Computed values

We ran r2SCAN molecular dynamics on the recoil ejection of O from the surface of bare MgO(100) (kick along the outward normal to the O atom, which has 5 O-Mg bonds to the surface and is outermost, 1.41 nm² cell at 0 K, one trajectory after a recoil of 11.16 eV) and found that its upward displacement of the O atom at 4.7 fs is 0.54 Å, its upward displacement of the O atom at 9.7 fs is 1.07 Å, its upward displacement of the O atom at 14.36 fs is 1.52 Å, its upward displacement of the O atom at 20.94 fs is 2.05 Å, its upward displacement of the O atom at 29.06 fs is 2.58 Å and its upward displacement of the O atom at 37.31 fs is 3.02 Å.
When the recoil ejection of O from the surface of fluorinated monoclinic HfO2(001), with 7.6 bridging F per nm² (O atom 0.21 Å below the topmost atom, with 2 O-Hf bonds to the surface, 10.74 eV recoil along the outward surface normal, 1.06 nm² cell, 0 K, single trajectory) is calculated with r2SCAN molecular dynamics, the upward displacement of the O atom at 4.87 fs is 0.54 Å, the upward displacement of the O atom at 10.62 fs is 1.07 Å, the upward displacement of the O atom at 16.82 fs is 1.50 Å, the upward displacement of the O atom at 26.09 fs is 2.03 Å, the upward displacement of the O atom at 37.24 fs is 2.55 Å and the upward displacement of the O atom at 50.46 fs is 3.06 Å.